PBEsol on HSE06 geometries run on zinc-blende SiGe in F-43m, Ni atom occupying a Si lattice site (Ni_Si), an ordered alloy, charge -2, spin 1, about C3v symmetry, nucleus: Ni with 4 Ge at 2.33 Å, part of the defect and with the most spin (remark: not checked against measurements; not a gapped ground state in this method) finished: eQV_zz/h for ⁶¹Ni = -14.3 MHz